Simulation summary

r2SCAN run on orthorhombic IrB2 [#59] finished: formation energy = -0.1 eV/atom
PBEsol run on rhombohedral OsTlBr6 [#166], -0.75% [11-20] uniaxial strain (remark: doubtful) finished: hole mass (harmonic mean over directions) = 1.180 m_e
HSE06+D3(BJ) run on HgGaBr4 [P-1] (remark: doubtful: it includes the strain energy of another functional's geometry) finished: formation energy = -1.0 eV/atom
PBEsol run on orthorhombic Hf2CoAl3 [#65], lattice fixed to that of Ti2CoAl3 finished: mean distance to the nearest neighbour = 2.629 Å, mean distance from the Hf site to its 12 nearest neighbours = 2.761 Å
PET-OMAD-S+D3(BJ) (machine-learned potential) run on monoclinic C6H6BrN [#11], under 6 GPa pressure (remark: without LO-TO splitting) finished: highest zone-center phonon = 3118 cm-1
optB88-vdW run on monoclinic PbAs [#12], -1.5% [001] uniaxial strain finished: density of states within about 0.4 eV of the Fermi level = 0.211 states/eV per atom
MVS run on CrMg2AuN [P4/mmm] (remark: not the ground state) finished: density of states within about 0.2 eV of the Fermi level = 0.359 states/eV per atom, spin polarisation near the Fermi level = 7.66 %, largest spin moment on one atom = 3.138 μB
r2SCAN+D3(BJ) run on InBi4Se7 [P-3m1], +2% biaxial strain in the (0001) plane, other dimensions held (remark: doubtful: the average over energy may be far from the value at the Fermi level itself, and can even change the other way) finished: density of states within about 0.4 eV of the Fermi level = 0.241 states/eV per atom
r2SCAN run on B4P3As [Amm2], on the lattice of B4P3Sb finished: shear modulus (Hill average) = 142.8 GPa, Young's modulus (Hill average) = 304.2 GPa, Poisson's ratio (Hill average) = 0.065, longitudinal speed of sound in a polycrystal = 9.608 km/s, transverse speed of sound in a polycrystal = 6.554 km/s
r2SCAN run on RbCdInCl6 [P312] finished: volume = 32 Å³/atom
LMBJ run on orthorhombic ZnPbP2 [#39] (remark: doubtful: the gap is so narrow that the bands may be inverted) finished: electron effective mass = 0.04 m_e
HSE06 run on orthorhombic TiCoNiCu [#47] (remark: without LO-TO splitting) finished: highest zone-center phonon = 288 cm-1
r2SCAN run on rhombohedral Bi2Te3 [#166], under 3 GPa pressure finished: lattice constant a = 4.360 Å, lattice constant c = 28.94 Å, density = 8.373 g/cm³, mean distance to the nearest neighbour = 3.114 Å, shortest distance from Bi to its first shell of neighbours = 3.094 Å, longest distance from Bi to its first shell of neighbours = 3.288 Å [observed: Bi2Te3 (hexagonal, R-3m) at ambient pressure: a = 4.383, c = 30.487 Å; Bi2Te3 (tetradymite structure, R-3m) at ambient pressure: density 7.86 g/cm³ (from X-ray cell)]
rMS-RPBEl run on monoclinic OsS2I12 [#12] finished: magnetic moment = 0.1 μB/atom
OFR2 run on Mg2La2Pt3 [R-3m] finished: density of states within about 0.2 eV of the Fermi level = 0.545 states/eV per atom
HSE06 run on tetragonal AuCu2GeTe4 [#121], +2% (001) biaxial strain finished: computed band gap = 0.0 eV
HSE06 run on CuPbSeF [P4/nmm] finished: computed band gap = 1.7 eV
PBEsol run on NbAlCo2 [Amm2], on the lattice of NbIrCo2 finished: mean distance to the nearest neighbour = 2.474 Å, mean distance from the Al site to its 12 nearest neighbours = 2.629 Å
LDA run on tetragonal MgBeGe2P4 [#82], lattice fixed to that of MgBeSi2P4 finished: computed band gap = 1.0 eV
vdW-DF run on SnW2Se8 [P-3m1] finished: density of states within about 0.4 eV of the Fermi level = 0.610 states/eV per atom
PET-OMat-S (machine-learned potential) run on tetragonal LiAgTlAlS4 [#82] finished: shear modulus (Hill average) = 18.15 GPa, Young's modulus (Hill average) = 47.94 GPa, elastic constant C11 = 59.37 GPa, elastic constant C12 = 36.50 GPa, elastic constant C13 = 37.40 GPa, elastic constant C33 = 59.11 GPa
HSE06 run on orthorhombic Sn3S [#25], +1% (001) biaxial strain (remark: doubtful: the k-mesh, or the interpolation on it, may be too coarse) finished: density of states within about 0.2 eV of the Fermi level = 0.291 states/eV per atom, mean Fermi velocity = 9.790 10⁵ m/s
EAM (force field) run on PtNi [P213] (remark: doubtful: the cell is unstable against strain in DFT) finished: bulk modulus = 222 GPa
PBEsol run on orthorhombic BaCaZnBi2 [#36] finished: formation energy = -0.7 eV/atom